r2SCAN on HSE06 geometries predicts that bismuth on a lattice site neighboring sulfur on a lattice site in elemental silicon (Si) (charge 0, spin 1/2, about Cs symmetry, nucleus: Bi with 3 Si at 2.62 Å, part of the defect, 3.82 Å from the atom with the most spin) (remark: probably depends on the cell's size; rough, as it's sensitive to the k-mesh; the isotropic part lacks core polarization) has a ²⁰⁹Bi isotropic hyperfine coupling constant A_iso of 476 MHz and an anisotropic ²⁰⁹Bi hyperfine constant b (A∥ = a + 2b) of 1.86 MHz.
PBEsol on HSE06 geometries gives a bismuth atom occupying an yttrium lattice site in C-type yttrium sesquioxide (charge -3, spin 1/2, on the Y site with 6 O at a mean 2.28 Å, about C1 symmetry, nucleus: Bi with 2 O at 2.36 to 2.41 Å, part of the defect and with the most spin) (remark: this charge is never the stable one; the isotropic part lacks core polarization) a ²⁰⁹Bi isotropic hyperfine coupling constant A_iso of -866 MHz and an anisotropic ²⁰⁹Bi hyperfine constant b (A∥ = a + 2b) of 559 MHz.